First-principles data

the Pd(111)/CaWO4(112) interface was studied in r²SCAN+rVV10, where its separation between the metal and substrate slabs equals 1.61 angstrom.

Within r²SCAN+rVV10, the Co(0001)/Y2SiO5(−111) interface is found to have a separation between the metal and substrate slabs of 1.83 angstrom.

Within r²SCAN+rVV10, Cr(110) on TiO2(110) (rutile structure) is found to have a separation between the metal and substrate slabs of 1.20 angstrom.

Within r²SCAN+rVV10, the W(110)/LaAlO3(10−10) interface is found to have a separation between the metal and substrate slabs of 1.49 angstrom.